Computed values

Sn2NiP3 [No. 8] by DFT-r2SCAN => avg. NN distance at the Sn site (4 neighbors) 2.567 Å
Sn2Sc2O7 [No. 12] by DFT-r2SCAN => avg. NN distance at the Sn site (4 neighbors) 1.965 Å
SnO2 [P21/c] by DFT-PBEsol => avg. NN distance at the Sn site (4 neighbors) 2.016 Å
Sn2Cd3Se3TeS [No. 8] by DFT-HSE06 => avg. NN distance at the Sn site (4 neighbors) 2.865 Å
Sn2ZrBaO7 [No. 5] by DFT-HSE06 => avg. NN distance at the Sn site (4 neighbors) 1.950 Å
Sn2Al2O7 [No. 15] by DFT-r2SCAN => avg. NN distance at the Sn site (4 neighbors) 1.988 Å
CCl3F3Sn [C2/m] by r2SCAN+D3(BJ) => avg. NN distance at the Sn site (4 neighbors) 2.283 Å